Computed values

gallium arsenide, Pt_i defect, charge +1, spin 1/2, about C1 symmetry, nucleus: Ga with 4 As at 2.41 to 2.75 Å and 1 Pt at 2.49 Å, 2.75 Å from the atom with the most spin
functional: PBEsol on HSE06 geometries
spin density integrated over the atom's Voronoi cell: 0.011 electrons

product complex of the gas-phase ligand exchange Ni(acac)2 + AlH(CH3)2 → NiH(acac) + Al(acac)(CH3)2, triplet; acac: acetylacetonate
functional: ωB97X-D3(BJ)
r(Al–O) for the bond made in the reaction: 1.85 angstrom
Al-O MBO (bond formed on reaction): 0.60

non-crystalline In–Ga–Zn oxide with [In]:[Ga]:[Zn] = 2:3:1, O atom (bonded to 2 In and 1 Zn at 1.97 to 2.11 Å), pristine, quenched model 7
functional: LAK on r2SCAN geometries
remark: such values missed their lab check; a learned potential made the glass
¹⁷O quadrupolar coupling constant C_Q: 3.43 MHz

gaseous AlMe2(SMe), name: (methanethiolato)dimethylaluminium
functional: G0W0@ωB97X-D3(BJ)//ωB97X-D3(BJ)
EB of occupied level 1 (numbered from the HOMO, degenerate levels grouped): 9.2 eV

hydroxylated rutile SnO2(110) with 4.7 terminal OH and 4.7 bridging OH per nm², reaction OH* + H2S → SH* + H2O (surface group's replacement), in-plane supercell area 1.29 nm²
functional: HSE06-D3(BJ)//r2SCAN+rVV10
remark: not checked against measurements; sensitive to the slab's thickness
activation energy from the adsorbed state: 1.17 eV
ΔE‡ measured from the infinitely separated reactants: 0.75 eV
energy barrier of the reverse surface reaction, from adsorbed products: 1.38 eV

splitting of surface-bound CH3CH(CH3)O into surface-bound CH3C(CH3)O and one hydrogen adatom on the silicon/titanium-terminated (131) face of C54 TiSi2 (a-axis shortest, c-axis longest)
functional: r2SCAN+rVV10//rev-vdW-DF2
remark: not checked against measurements
reaction energy with each species adsorbed separately: 0.49 eV

ZnTe:As (F-43m, [As] = 1.1×10²¹ cm⁻³, 6.25% of the Te sublattice), ordered neutral dopants, r2SCAN+rVV10 lattice parameters of the pristine host, spin-orbit coupling neglected
functional: LAK on r2SCAN geometries
remark: not checked against measurements
p/NA: 1

adsorbed AlH(CH3)2 splitting into adsorbed AlH(CH3) and adsorbed CH3 on the Al-terminated (100) facet of RuAl, precovered with 11.2 CO nm⁻², slab cell with a surface area of 1.07 nm²
functional: r2SCAN+rVV10//rev-vdW-DF2
remark: the same calculation in rev-vdW-DF2 missed its lab check on clean surfaces' barriers; an adsorbed state may be short-lived; the layer rearranges into a higher form than its reference, and a lower one may exist; the barrier may be too low, as DFT didn't follow the whole path
reaction barrier measured from the adsorbed reactant: 1.63 eV